Calculated properties

According to PET-OMAD-S+D3(BJ) (machine-learned potential), Mg3 S1 Te2 (P3̄m1, no. 164) (+2% (101̄0) biaxial strain, out-of-plane dimension fixed) (remark: without LO-TO splitting) has a highest-frequency Γ mode without LO–TO splitting of 290 cm-1.

According to DFT (r2SCAN), Ni2 Ru1 W1 (I4̄m2, no. 119) has a ρλ perpendicular to the c-axis of 11.92 10⁻¹⁶ Ω m² and a c-axis resistivity scaling figure of merit (ρ0λ) of 7.739 10⁻¹⁶ Ω m².

At the r2SCAN+D3(BJ) level, S5 Se1 Zr3 (R3, no. 146) (remark: without LO-TO splitting) shows a highest-frequency Γ mode without LO–TO splitting of 324 cm-1.

According to DFT (r2SCAN), C1 F1 O3 Rb1 Sr1 (P6̄m2, no. 187) (+2% equibiaxial strain in (101̄0)) (remark: without LO-TO splitting) has a highest-frequency Γ mode without LO–TO splitting of 1449 cm-1.